Computed values

single gas-phase pair of neutral C and Ge atoms, lowest state found, referenced to the free atoms
functional: scalar-relativistic Hartree-Fock
remark: not checked against measurements
pair interaction energy at an interatomic distance of 0.125 Å: 9197.6 eV
pair interaction energy at an interatomic distance of 0.15 Å: 6632.3 eV
pair interaction energy at an interatomic distance of 0.2 Å: 3761.9 eV
pair interaction energy at an interatomic distance of 0.25 Å: 2347.5 eV
pair interaction energy at an interatomic distance of 0.3 Å: 1582.4 eV
pair interaction energy at an interatomic distance of 0.35 Å: 1119.8 eV